First-principles data

formula & symmetry & functional & result \\
\hline
CsCdBr$_3$ & P6$_3$/mmc, hexagonal & r2SCAN+rVV10 & energy separation between the two highest valence bands 0.00 eV \\
Sr$_3$SiAs$_4$ & Pnma, orthorhombic & r2SCAN+SOC & SOC-induced valence-band spin splitting 0.00 meV; valence-band spin-splitting coefficient α 0.00 eV Å; SOC-induced conduction-band spin splitting 0.00 meV; conduction band spin splitting parameter α$_c$ 0.00 eV Å \\
Cs$_4$CaPu$_3$O$_{12}$ & R$\bar{3}$, rhombohedral & r2SCAN+U & magnetization M 0.3 μB per atom \\
La$_2$Ni$_3$In$_5$ & Cmc2$_1$, orthorhombic & r²SCAN & La 5d PDOS at E$_F$ (states/eV/La atom) 0.73; La 4f PDOS at E$_F$ (states/eV/La atom) 0.098; Ni 3d PDOS at E$_F$ (states/eV/Ni atom) 0.53; In 5s PDOS at E$_F$ (states/eV/In atom) 0.055; In 5p PDOS at E$_F$ (states/eV/In atom) 0.46 \\
K$_3$LiTh$_2$O$_6$ & C2/m, monoclinic & r²SCAN & modulus of the thorium nuclear quadrupole coupling e²Qq/h 3032 MHz; highest zero-field quadrupole resonance frequency of the Th nuclei 908 MHz \\
Ti$_4$Mo$_3$Rh & Pmmm, orthorhombic & r²SCAN & bandwidth of hyperbolic dispersion 0.00 eV; interband ε$_2$ averaged over 800–2500 nm 44 \\
RbPa(BO$_3$)$_2$ & C2/c, monoclinic & r²SCAN & Bader partial charge averaged over Rb sites 0.89 e; Bader partial charge averaged over Pa sites 3.11 e; Bader partial charge averaged over B sites 2.42 e; Bader partial charge averaged over O sites -1.47 e \\
C13H10Br2N2 & C2/c & HSE06 & computed E$_g$ 4.5 eV \\